{"formula": "NaPdCrF6", "sg": "P4_2nm", "xc": "r²SCAN+U", "largest atomic magnetic moment [μB]": 2.39, "μ0M [T]": 0.10, "energetic preference for ferromagnetism over the lowest-lying alternative ordering [meV per magnetic atom]": -13}
{"formula": "MnO", "sg": "P6_3mc", "xc": "r²SCAN+U", "largest atomic magnetic moment [μB]": 4.00, "μ0M [T]": 0.00, "energetic preference for ferromagnetism over the lowest-lying alternative ordering [meV per magnetic atom]": -130, "experimental value": "MnO (Fm-3m): ordered moment 4.79 μB (for Mn)"}
{"formula": "Na3Cr4F12", "sg": "R-3", "xc": "r²SCAN+U+rVV10", "largest atomic magnetic moment [μB]": 3.11, "μ0M [T]": 0.71, "energetic preference for ferromagnetism over the lowest-lying alternative ordering [meV per magnetic atom]": 8}
{"formula": "Na3BaMnO5", "sg": "P1", "xc": "r2SCAN", "largest atomic magnetic moment [μB]": 1.63, "μ0M [T]": 0.00, "energetic preference for ferromagnetism over the lowest-lying alternative ordering [meV per magnetic atom]": -2.2}
{"formula": "SrCdMn2O6", "sg": "Pmn2_1", "xc": "r²SCAN+U", "largest atomic magnetic moment [μB]": 2.54, "μ0M [T]": 0.00, "energetic preference for ferromagnetism over the lowest-lying alternative ordering [meV per magnetic atom]": -9}
{"formula": "TcBr3", "sg": "P6_3/mcm", "xc": "r²SCAN+rVV10", "largest atomic magnetic moment [μB]": 1.46, "μ0M [T]": 0.00, "energetic preference for ferromagnetism over the lowest-lying alternative ordering [meV per magnetic atom]": -53}
{"formula": "Cs7Ni2F11", "sg": "I4/mmm", "xc": "PBEsol", "largest atomic magnetic moment [μB]": 1.53, "μ0M [T]": 0.00, "energetic preference for ferromagnetism over the lowest-lying alternative ordering [meV per magnetic atom]": -155}
{"formula": "RbCaU2S4", "sg": "R-3m", "xc": "PBE", "largest atomic magnetic moment [μB]": 2.31, "μ0M [T]": 0.35, "magnitude of the spin polarisation P at the Fermi energy [%]": 80, "energetic preference for ferromagnetism over the lowest-lying alternative ordering [meV per magnetic atom]": 0.0}
{"formula": "CrNbN", "sg": "P4/nmm", "xc": "r2SCAN", "largest atomic magnetic moment [μB]": 1.33, "μ0M [T]": 0.00, "magnitude of the spin polarisation P at the Fermi energy [%]": 0.0, "energetic preference for ferromagnetism over the lowest-lying alternative ordering [meV per magnetic atom]": -50}
{"formula": "Mn2In2O7", "sg": "Fd-3m", "xc": "r2SCAN", "largest atomic magnetic moment [μB]": 2.55, "μ0M [T]": 0.61}
{"formula": "GdY2H4", "sg": "P3m1", "xc": "r2SCAN", "largest atomic magnetic moment [μB]": 7.03, "μ0M [T]": 0.90, "magnitude of the spin polarisation P at the Fermi energy [%]": 36, "energetic preference for ferromagnetism over the lowest-lying alternative ordering [meV per magnetic atom]": 32}
{"formula": "TiV3", "sg": "P4/mmm", "xc": "PBE", "largest atomic magnetic moment [μB]": 0.64, "μ0M [T]": 0.00, "magnitude of the spin polarisation P at the Fermi energy [%]": 0.0, "energetic preference for ferromagnetism over the lowest-lying alternative ordering [meV per magnetic atom]": -5}
{"formula": "CsLi2Mg2Sn2", "sg": "R-3m", "xc": "r2SCAN", "largest atomic magnetic moment [μB]": 0.12, "μ0M [T]": 0.04, "magnitude of the spin polarisation P at the Fermi energy [%]": 59, "energetic preference for ferromagnetism over the lowest-lying alternative ordering [meV per magnetic atom]": 22}
{"formula": "Sc2FeCo3", "sg": "R-3m", "xc": "PBE", "largest atomic magnetic moment [μB]": 2.17, "μ0M [T]": 0.63, "magnitude of the spin polarisation P at the Fermi energy [%]": 44, "energetic preference for ferromagnetism over the lowest-lying alternative ordering [meV per magnetic atom]": 29.6}
{"formula": "NaAg4Mn2Cl12", "sg": "P2/m", "xc": "r²SCAN+U+rVV10", "remark": "the magnetic order is undecided", "largest atomic magnetic moment [μB]": 4.45, "μ0M [T]": 0.18, "magnitude of the spin polarisation P at the Fermi energy [%]": 94, "energetic preference for ferromagnetism over the lowest-lying alternative ordering [meV per magnetic atom]": -6}
{"formula": "Tl2RuBr6", "sg": "C2/m", "xc": "r2SCAN", "largest atomic magnetic moment [μB]": 1.36, "μ0M [T]": 0.00, "energetic preference for ferromagnetism over the lowest-lying alternative ordering [meV per magnetic atom]": -53}
{"formula": "YCo4Ni", "sg": "P6_3/mmc", "xc": "r2SCAN", "largest atomic magnetic moment [μB]": 1.87, "μ0M [T]": 0.95, "magnitude of the spin polarisation P at the Fermi energy [%]": 64, "energetic preference for ferromagnetism over the lowest-lying alternative ordering [meV per magnetic atom]": 77}
{"formula": "ZnMn4O5", "sg": "P3m1", "xc": "r²SCAN+U", "largest atomic magnetic moment [μB]": 4.03, "μ0M [T]": 0.00, "magnitude of the spin polarisation P at the Fermi energy [%]": 53, "energetic preference for ferromagnetism over the lowest-lying alternative ordering [meV per magnetic atom]": -121}
{"formula": "Ba4Cu3MnO8", "sg": "P4_2/mmc", "xc": "r²SCAN+U", "largest atomic magnetic moment [μB]": 3.52, "μ0M [T]": 0.00, "energetic preference for ferromagnetism over the lowest-lying alternative ordering [meV per magnetic atom]": -4}
{"formula": "Sc2Pb", "sg": "P4/nmm", "xc": "r2SCAN", "remark": "the magnetic order is undecided", "largest atomic magnetic moment [μB]": 0.07, "μ0M [T]": 0.01, "magnitude of the spin polarisation P at the Fermi energy [%]": 16, "energetic preference for ferromagnetism over the lowest-lying alternative ordering [meV per magnetic atom]": 1.2}
{"formula": "Ra2CrWO6", "sg": "I4/mmm", "xc": "r²SCAN+U+rVV10", "largest atomic magnetic moment [μB]": 3.06, "μ0M [T]": 0.00, "energetic preference for ferromagnetism over the lowest-lying alternative ordering [meV per magnetic atom]": -18}
{"formula": "NaFeAsO4", "sg": "P1", "xc": "r²SCAN+U", "largest atomic magnetic moment [μB]": 3.46, "μ0M [T]": 0.00, "energetic preference for ferromagnetism over the lowest-lying alternative ordering [meV per magnetic atom]": -6}
{"formula": "Pb2MnTeO6", "sg": "C2/m", "xc": "r²SCAN+U", "largest atomic magnetic moment [μB]": 4.21, "μ0M [T]": 0.00, "energetic preference for ferromagnetism over the lowest-lying alternative ordering [meV per magnetic atom]": -27}
{"formula": "Fe3GeTe", "sg": "P-6m2", "xc": "r2SCAN", "largest atomic magnetic moment [μB]": 2.82, "μ0M [T]": 1.14, "magnitude of the spin polarisation P at the Fermi energy [%]": 40, "energetic preference for ferromagnetism over the lowest-lying alternative ordering [meV per magnetic atom]": 41}